DFT results

transition-state theory on r2SCAN+rVV10 gives the reaction HfCp(NMe2)3 → C11H22HfN3* + H* (by C-H scission; HfCp(NMe2)3 = (cyclopentadienyl)tris(dimethylamido)hafnium) at a full inhibitor layer of benzotriazole (bound by benzotriazole → C6H5N3*; 1.9 per nm²), less one molecule per cell, on clean ruthenium (0001) surface (1.57 nm² periodic slab, gas held at 10 Pa) (remark: not checked against measurements; a spectator ligand has slipped on or left its metal; assumes that the H is carried off; with estimated vibrations) a log10 of the net rate per site in s⁻¹, ignoring competing reactions (150 °C) of 4.1, a log10 of the net rate per site in s⁻¹, ignoring competing reactions (250 °C) of 4.1 and a log10 of the net rate per site in s⁻¹, ignoring competing reactions (350 °C) of 3.9.